DFT results

Calculations on a neutral S vacancy (site 2 of 2) in Cd₂SSe (Cm) (calculated in a cell of 32 atoms) with DFT-HSE06 yield a calculated widest gap near the Fermi level of 1.914 eV and a calculated gap between filled and empty levels of 1.914 eV.